## InBP2 (space group R3m)
PBEsol results
volume: 18 Å³ per atom

## Ga3P2Sb (space group P3m1)
PET-MAD-S 1.6 (machine-learned potential) results
volume: 23 Å³ per atom